First-principles data

lead cadmium selenide PbCdSe2 (space group R-3m, rhombohedral) / PBEsol (remark: doubtful) / static dielectric constant: 64.9
InBN2 (space group P-4m2) / PBEsol (remark: doubtful) / static dielectric constant: 18.4
ordered AlP0.25As0.75 (space group I-42m, tetragonal) / PBEsol / static dielectric constant: 11.3
Na2Te (space group Fm-3m) / PBEsol / static dielectric constant: 7.6
ordered SrTe0.25Se0.75 (space group Pm-3m, cubic) / PBEsol / static dielectric constant: 12.6
K4HCl3 (space group Pm-3m, cubic) / PBEsol / static dielectric constant: 11.6
scandium aluminum nitride ScAl2N3 (space group I-4m2, tetragonal) / PBEsol / static dielectric constant: 10.4
beryllium telluride BeTe (space group F-43m, cubic), biaxial ε∥ = +0.75%, (001) plane / PBEsol / static dielectric constant: 8.6